{"formula": "Ta3Mo5", "sg": "Im-3m", "case": "neutral H interstitial, 32-atom cell", "xc": "r²SCAN", "maximum host-atom displacement [angstrom]": 0.059}
{"formula": "monoclinic ordered Sn₀.₃₇₅Si₀.₁₂₅Ge₀.₅", "sg": "#8", "case": "neutral vacancy on the germanium sublattice (site 8 of 8), 48 atoms per supercell", "xc": "r²SCAN", "maximum host-atom displacement [angstrom]": 2.079}
{"formula": "Hf2Pd2Cu2InGa", "sg": "P-4m2", "case": "neutral N interstitial, 32-atom cell", "xc": "r²SCAN", "maximum host-atom displacement [angstrom]": 0.489}
{"formula": "monoclinic ordered Hg₀.₁₂₅Zn₀.₈₇₅S", "sg": "#8", "case": "neutral hydrogen at an interstitial site, 32 atoms per supercell", "xc": "r²SCAN", "maximum host-atom displacement [angstrom]": 0.402}
{"formula": "cubic CuMn₅S₈", "sg": "#216", "case": "neutral copper self-interstitial, 28 atoms per supercell", "xc": "PBEsol", "maximum host-atom displacement [angstrom]": 2.209}
{"formula": "tetragonal Ba₃Nb₂S₇", "sg": "#139", "case": "neutral sulfur self-interstitial, 24 atoms per supercell", "xc": "r²SCAN", "maximum host-atom displacement [angstrom]": 1.755}
{"formula": "orthorhombic W₂TiMoSe₈", "sg": "#25", "case": "neutral selenium self-interstitial, 24 atoms per supercell", "xc": "r2SCAN+rVV10", "remark": "doubtful: the cells may differ in a second way, such as a distortion that only some of them made, so their differences needn't come from the stated change", "maximum host-atom displacement [angstrom]": 1.145}
{"formula": "orthorhombic ordered Ge₀.₀₆₂₅Si₀.₉₃₇₅", "sg": "#38", "case": "neutral silicon self-interstitial, 32 atoms per supercell", "xc": "r²SCAN", "maximum host-atom displacement [angstrom]": 0.139}
{"formula": "orthorhombic ordered CdS₀.₆Se₀.₄", "sg": "#44", "case": "neutral oxygen at an interstitial site, 30 atoms per supercell", "xc": "HSE06", "maximum host-atom displacement [angstrom]": 0.661}
{"formula": "trigonal Ba₅Sr₂Au₂", "sg": "#164", "case": "neutral oxygen at an interstitial site, 36 atoms per supercell", "xc": "r²SCAN", "maximum host-atom displacement [angstrom]": 0.406}
{"formula": "orthorhombic Ba₃Sr₂Ca", "sg": "#65", "case": "neutral oxygen at an interstitial site, 24 atoms per supercell", "xc": "r²SCAN", "maximum host-atom displacement [angstrom]": 0.375}
{"formula": "YPt3Ni2", "sg": "P6/mmm", "case": "neutral H interstitial, 36-atom cell", "xc": "r²SCAN", "maximum host-atom displacement [angstrom]": 0.094}
{"formula": "tetragonal GeSi₂", "sg": "#141", "case": "neutral hydrogen at an interstitial site, 30 atoms per supercell", "xc": "r²SCAN", "maximum host-atom displacement [angstrom]": 0.438}
{"formula": "tetragonal La₈SiSb₅", "sg": "#82", "case": "neutral nitrogen at an interstitial site, 28 atoms per supercell", "xc": "r²SCAN", "maximum host-atom displacement [angstrom]": 0.492}
{"formula": "Mg4Bi3", "sg": "I-43d", "case": "neutral C interstitial, 28-atom cell", "xc": "r²SCAN", "maximum host-atom displacement [angstrom]": 1.223}
{"formula": "rhombohedral Cd₂Zn₅S₇", "sg": "#160", "case": "neutral hydrogen at an interstitial site, 42 atoms per supercell", "xc": "r²SCAN", "maximum host-atom displacement [angstrom]": 0.512}